Compound; Symmetry; Case; Theory; Calculated direct band gap [eV]
BaO6SrTe2; Pm, #6; biaxially strained by +3% in the (001) plane; GGA-PBE; 2.472